First-principles data

Crystal, System, Method, Remark, Result
carbon adatom layer on the aluminum-terminated (001) surface of θ-CuAl2, in-plane cell area 1.46 nm², rev-vdW-DF2, not checked against measurements; the surface itself rearranges, "average formation energy per adsorbate at a coverage of 8.2 nm⁻², relative to gas-phase CH4 and H2 1.81 eV; average formation energy per adsorbate at a coverage of 10.9 nm⁻², relative to gas-phase CH4 and H2 1.87 eV"
adsorbate layer of N(CH3)2 on Al3Ta(110) with Al termination, in-plane cell area 1.4 nm², RPBE//rev-vdW-DF2, not checked against measurements, "mean energy of formation per adspecies at a surface density of 0.7 nm⁻², relative to CH4(g), NH3(g) and H2(g) 1.62 eV; mean energy of formation per adspecies at a surface density of 1.4 nm⁻², relative to CH4(g), NH3(g) and H2(g) 1.66 eV; mean energy of formation per adspecies at a surface density of 2.2 nm⁻², relative to CH4(g), NH3(g) and H2(g) 1.73 eV; mean energy of formation per adspecies at a surface density of 2.9 nm⁻², relative to CH4(g), NH3(g) and H2(g) 1.84 eV; mean energy of formation per adspecies at a surface density of 3.6 nm⁻², relative to CH4(g), NH3(g) and H2(g) 1.96 eV; mean energy of formation per adspecies at a surface density of 4.3 nm⁻², relative to CH4(g), NH3(g) and H2(g) 2.09 eV"
adsorbed layer of Cl atoms on Al-terminated RuAl(100), in-plane cell area 1.07 nm², optB88-vdW//rev-vdW-DF2, not checked against measurements, "average formation energy per adsorbate at a coverage of 0.9 nm⁻², relative to gas-phase Cl2 -2.88 eV; average formation energy per adsorbate at a coverage of 3.7 nm⁻², relative to gas-phase Cl2 -2.72 eV; average formation energy per adsorbate at a coverage of 5.6 nm⁻², relative to gas-phase Cl2 -2.62 eV; average formation energy per adsorbate at a coverage of 7.4 nm⁻², relative to gas-phase Cl2 -2.55 eV; average formation energy per adsorbate at a coverage of 9.3 nm⁻², relative to gas-phase Cl2 -2.33 eV; average formation energy per adsorbate at a coverage of 10.2 nm⁻², relative to gas-phase Cl2 -2.15 eV"
SiH3-covered Cu(111), in-plane cell area 0.9 nm², rev-vdW-DF2, at best metastable in rev-vdW-DF2, "average formation energy per adsorbate at a coverage of 8.9 nm⁻², relative to gas-phase SiH4 and H2 0.01 eV"
"layer of N,N'-dimethylacetamidinate adsorbed on Co(0001)", "0.85 nm² cell, Me-amd: N,N'-dimethylacetamidinate", r²SCAN+rVV10//rev-vdW-DF2, "not checked against measurements; a forced packing, past saturation", "mean energy of formation per adspecies at a surface density of 4.7 nm⁻², relative to CH4(g), NH3(g) and H2(g) 4.70 eV"
an adlayer of MoCp on Si-terminated tetragonal MoSi2(112), 1.24 nm² cell, rev-vdW-DF2, not checked against measurements, "E_f per adsorbate at 0.8 nm⁻² (average, referenced to Mo(s), CH4(g) and H2(g)) 3.36 eV; E_f per adsorbate at 1.6 nm⁻² (average, referenced to Mo(s), CH4(g) and H2(g)) 3.38 eV; E_f per adsorbate at 2.4 nm⁻² (average, referenced to Mo(s), CH4(g) and H2(g)) 3.47 eV; E_f per adsorbate at 3.2 nm⁻² (average, referenced to Mo(s), CH4(g) and H2(g)) 3.52 eV; E_f per adsorbate at 4.0 nm⁻² (average, referenced to Mo(s), CH4(g) and H2(g)) 4.15 eV"
an adlayer of IrCp on Ir(211), 1.09 nm² cell, r²SCAN+rVV10//rev-vdW-DF2, not checked against measurements, "E_f per adsorbate at 0.9 nm⁻² (average, referenced to Ir(s), CH4(g) and H2(g)) 4.15 eV; E_f per adsorbate at 1.8 nm⁻² (average, referenced to Ir(s), CH4(g) and H2(g)) 4.23 eV; E_f per adsorbate at 2.7 nm⁻² (average, referenced to Ir(s), CH4(g) and H2(g)) 4.44 eV; E_f per adsorbate at 3.7 nm⁻² (average, referenced to Ir(s), CH4(g) and H2(g)) 5.05 eV"
oxygen adatom layer on the silicon-terminated (111) surface of TiSi2 in the C54 structure, in-plane cell area 1.36 nm², RPBE//rev-vdW-DF2, not checked against measurements; the surface itself rearranges; lies above a mixture of thinner and denser layers in rev-vdW-DF2, "average formation energy per adsorbate at a coverage of 2.2 nm⁻², relative to gas-phase O2 -3.13 eV; average formation energy per adsorbate at a coverage of 4.4 nm⁻², relative to gas-phase O2 -3.12 eV; average formation energy per adsorbate at a coverage of 6.6 nm⁻², relative to gas-phase O2 -3.26 eV; average formation energy per adsorbate at a coverage of 8.8 nm⁻², relative to gas-phase O2 -3.20 eV; average formation energy per adsorbate at a coverage of 11.0 nm⁻², relative to gas-phase O2 -3.19 eV; average formation energy per adsorbate at a coverage of 13.2 nm⁻², relative to gas-phase O2 -3.27 eV"
an adlayer of NH2 on Al/Rh-terminated RhAl(110), 1.01 nm² cell, r²SCAN+rVV10//rev-vdW-DF2, not checked against measurements; the surface itself rearranges; at best metastable in rev-vdW-DF2, "average formation energy per adsorbate at a coverage of 14.8 nm⁻², relative to gas-phase NH3 and H2 0.18 eV"
"atomic Si overlayer on TaSi2(10-12), Si-terminated surface", in-plane cell area 1.53 nm², RPBE//rev-vdW-DF2, not checked against measurements; lies above a mixture of thinner and denser layers in rev-vdW-DF2, "average formation energy per adsorbate at a coverage of 2.0 nm⁻², relative to gas-phase SiH4 and H2 -0.14 eV"
an adlayer of SiH on Mo(321), 1.11 nm² cell, rev-vdW-DF2, at best metastable in rev-vdW-DF2, "average formation energy per adsorbate at a coverage of 16.2 nm⁻², relative to gas-phase SiH4 and H2 -0.90 eV"
CH-covered Rh(211), in-plane cell area 1.07 nm², rev-vdW-DF2, -, "average formation energy per adsorbate at a coverage of 0.9 nm⁻², relative to gas-phase CH4 and H2 0.53 eV; average formation energy per adsorbate at a coverage of 3.7 nm⁻², relative to gas-phase CH4 and H2 0.56 eV; average formation energy per adsorbate at a coverage of 5.6 nm⁻², relative to gas-phase CH4 and H2 0.59 eV; average formation energy per adsorbate at a coverage of 7.5 nm⁻², relative to gas-phase CH4 and H2 0.69 eV; average formation energy per adsorbate at a coverage of 9.4 nm⁻², relative to gas-phase CH4 and H2 0.83 eV; average formation energy per adsorbate at a coverage of 11.2 nm⁻², relative to gas-phase CH4 and H2 0.95 eV"
OH adsorbed on Al/Co-terminated CoAl(110), in-plane cell area 0.91 nm², r²SCAN+rVV10//rev-vdW-DF2, not checked against measurements; the surface itself rearranges; the energy of spin polarization is rev-vdW-DF2's; the program warned about an electronic state; the slab's lower magnetic state isn't used, "average formation energy per adsorbate at a coverage of 13.2 nm⁻², relative to gas-phase H2O and H2 -0.95 eV"
Si-terminated (210) surface of TiSi (indexed with b < c < a) with a layer of adsorbed Cl atoms, in-plane cell area 0.97 nm², rev-vdW-DF2, not checked against measurements; at best metastable in rev-vdW-DF2, "average formation energy per adsorbate at a coverage of 12.3 nm⁻², relative to gas-phase Cl2 -1.54 eV"
C5H4C2H5 adsorbate layer on the ruthenium (0001) surface, in-plane cell area 1.02 nm², RPBE//rev-vdW-DF2, not checked against measurements, "average formation energy per adsorbate at a coverage of 1.0 nm⁻², relative to gas-phase CH4 and H2 7.29 eV; average formation energy per adsorbate at a coverage of 2.0 nm⁻², relative to gas-phase CH4 and H2 7.37 eV; average formation energy per adsorbate at a coverage of 2.9 nm⁻², relative to gas-phase CH4 and H2 7.84 eV; average formation energy per adsorbate at a coverage of 3.9 nm⁻², relative to gas-phase CH4 and H2 8.51 eV"
adsorbed layer of O atoms on Al-terminated Al3Ti(110), in-plane cell area 1.4 nm², optB88-vdW//rev-vdW-DF2, not checked against measurements; the surface itself rearranges, "average formation energy per adsorbate at a coverage of 19.3 nm⁻², relative to gas-phase O2 -4.60 eV"
tetragonal WSi2(112) slab with Si termination and an OH adsorbate layer, in-plane cell area 1.24 nm², RPBE//rev-vdW-DF2, not checked against measurements; the surface itself rearranges, "average formation energy per adsorbate at a coverage of 7.2 nm⁻², relative to gas-phase H2O and H2 -0.85 eV; average formation energy per adsorbate at a coverage of 9.6 nm⁻², relative to gas-phase H2O and H2 -0.74 eV; average formation energy per adsorbate at a coverage of 12.1 nm⁻², relative to gas-phase H2O and H2 -0.66 eV; average formation energy per adsorbate at a coverage of 14.5 nm⁻², relative to gas-phase H2O and H2 -0.52 eV"
an adlayer of atomic N on Ni/Si-terminated NiSi(111), 1.16 nm² cell, r²SCAN+rVV10//rev-vdW-DF2, not checked against measurements, "average formation energy per adsorbate at a coverage of 0.9 nm⁻², relative to gas-phase N2 -0.84 eV; average formation energy per adsorbate at a coverage of 3.5 nm⁻², relative to gas-phase N2 -0.83 eV"
adlayer of CoCp on Co/Si-terminated CoSi(100), in-plane cell area 1.56 nm², optB88-vdW//rev-vdW-DF2, "not checked against measurements; a forced packing, past saturation", "E_f per adsorbate at 5.1 nm⁻² (average, referenced to Co(s), CH4(g) and H2(g)) 5.86 eV"
adlayer of Cp on N-terminated ε-TaN(10-11), in-plane cell area 1.96 nm², optB88-vdW//rev-vdW-DF2, not checked against measurements, "average formation energy per adsorbate at a coverage of 0.5 nm⁻², relative to gas-phase CH4 and H2 3.69 eV; average formation energy per adsorbate at a coverage of 1.0 nm⁻², relative to gas-phase CH4 and H2 3.69 eV; average formation energy per adsorbate at a coverage of 1.5 nm⁻², relative to gas-phase CH4 and H2 3.73 eV; average formation energy per adsorbate at a coverage of 2.0 nm⁻², relative to gas-phase CH4 and H2 3.77 eV; average formation energy per adsorbate at a coverage of 2.6 nm⁻², relative to gas-phase CH4 and H2 3.88 eV; average formation energy per adsorbate at a coverage of 3.1 nm⁻², relative to gas-phase CH4 and H2 3.93 eV"
Si-terminated HfSi(210) (unit cell with b < c < a) with an adsorbed layer of CN, in-plane cell area 1.07 nm², RPBE//rev-vdW-DF2, not checked against measurements; the surface itself rearranges; at best metastable in rev-vdW-DF2, "mean energy of formation per adspecies at a surface density of 9.4 nm⁻², relative to CH4(g), NH3(g) and H2(g) 3.19 eV"
an adlayer of NH on Si-terminated IrSi(011) (axes b < a < c), 1.57 nm² cell, RPBE//rev-vdW-DF2, not checked against measurements; the surface itself rearranges; the thin slab's top layer has slid, "average formation energy per adsorbate at a coverage of 13.3 nm⁻², relative to gas-phase NH3 and H2 0.92 eV"
adsorbed layer of H atoms on Si-terminated Mo3Si(110), in-plane cell area 1.35 nm², rev-vdW-DF2, not checked against measurements; the surface itself rearranges; at best metastable in rev-vdW-DF2, "average formation energy per adsorbate at a coverage of 23.6 nm⁻², relative to gas-phase H2 -0.05 eV"
atomic carbon adsorbed as a layer on Hf/N-terminated HfN(100), in-plane cell area 1.03 nm², rev-vdW-DF2, not checked against measurements; the surface itself rearranges; the program warned about an electronic state, "average formation energy per adsorbate at a coverage of 7.8 nm⁻², relative to gas-phase CH4 and H2 2.90 eV; average formation energy per adsorbate at a coverage of 9.7 nm⁻², relative to gas-phase CH4 and H2 3.10 eV"
an adlayer of atomic O on Si-terminated Mo5Si3(110), 1.01 nm² cell, optB88-vdW//rev-vdW-DF2, not checked against measurements, "average formation energy per adsorbate at a coverage of 1.0 nm⁻², relative to gas-phase O2 -3.66 eV; average formation energy per adsorbate at a coverage of 4.0 nm⁻², relative to gas-phase O2 -3.60 eV; average formation energy per adsorbate at a coverage of 6.0 nm⁻², relative to gas-phase O2 -3.64 eV; average formation energy per adsorbate at a coverage of 8.0 nm⁻², relative to gas-phase O2 -3.60 eV; average formation energy per adsorbate at a coverage of 9.9 nm⁻², relative to gas-phase O2 -3.56 eV"
"OH adlayer on the Si-terminated RhSi(011) surface (MnP-type structure, axes b < a < c)", in-plane cell area 1.58 nm², optB88-vdW//rev-vdW-DF2, not checked against measurements, "average formation energy per adsorbate at a coverage of 0.6 nm⁻², relative to gas-phase H2O and H2 -1.30 eV; average formation energy per adsorbate at a coverage of 2.5 nm⁻², relative to gas-phase H2O and H2 -1.32 eV; average formation energy per adsorbate at a coverage of 5.1 nm⁻², relative to gas-phase H2O and H2 -1.33 eV"
OH-covered Ni(111), in-plane cell area 0.85 nm², r²SCAN+rVV10//rev-vdW-DF2, not checked against measurements; the surface itself rearranges, "average formation energy per adsorbate at a coverage of 11.8 nm⁻², relative to gas-phase H2O and H2 -0.43 eV"
an adlayer of CH3O on Si-terminated CoSi2(111), 1.12 nm² cell, rev-vdW-DF2, not checked against measurements; lies above a mixture of thinner and denser layers in rev-vdW-DF2, "mean energy of formation per adspecies at a surface density of 3.6 nm⁻², relative to CH4(g), H2O(g) and H2(g) 0.19 eV; mean energy of formation per adspecies at a surface density of 5.4 nm⁻², relative to CH4(g), H2O(g) and H2(g) 0.15 eV"
OH-covered Si-terminated ZrSi2(021) (c < a < b setting), in-plane cell area 0.92 nm², RPBE//rev-vdW-DF2, "not checked against measurements; the surface itself rearranges; at best metastable in rev-vdW-DF2; may be far too high, as forms that rebuild the surface were set aside", "average formation energy per adsorbate at a coverage of 17.5 nm⁻², relative to gas-phase H2O and H2 -0.51 eV"
atomic Ti adlayer on Si/Ti-terminated Ti5Si3(0001), in-plane cell area 1.44 nm², rev-vdW-DF2, not checked against measurements; lies above a mixture of thinner and denser layers in rev-vdW-DF2; the program warned about an electronic state, "adlayer formation energy per adsorbate at 12.5/nm², with bulk Ti as the reference state 0.07 eV"
adsorption layer of (CH3)3CN on the molybdenum/nitrogen-terminated (001) facet of beta-phase Mo2N, in-plane cell area 1.62 nm², r²SCAN+rVV10//rev-vdW-DF2, not checked against measurements, "mean energy of formation per adspecies at a surface density of 0.6 nm⁻², relative to CH4(g), NH3(g) and H2(g) 1.68 eV; mean energy of formation per adspecies at a surface density of 1.2 nm⁻², relative to CH4(g), NH3(g) and H2(g) 1.68 eV; mean energy of formation per adspecies at a surface density of 1.9 nm⁻², relative to CH4(g), NH3(g) and H2(g) 1.70 eV; mean energy of formation per adspecies at a surface density of 2.5 nm⁻², relative to CH4(g), NH3(g) and H2(g) 1.91 eV; mean energy of formation per adspecies at a surface density of 3.1 nm⁻², relative to CH4(g), NH3(g) and H2(g) 2.04 eV; mean energy of formation per adspecies at a surface density of 3.7 nm⁻², relative to CH4(g), NH3(g) and H2(g) 2.11 eV"
"(100) facet of δ-Ni2Si (b < a < c setting), Ni-terminated, with adsorbed NH", in-plane cell area 1.05 nm², r²SCAN+rVV10//rev-vdW-DF2, not checked against measurements; the surface itself rearranges, "average formation energy per adsorbate at a coverage of 11.5 nm⁻², relative to gas-phase NH3 and H2 0.36 eV; average formation energy per adsorbate at a coverage of 13.4 nm⁻², relative to gas-phase NH3 and H2 0.48 eV"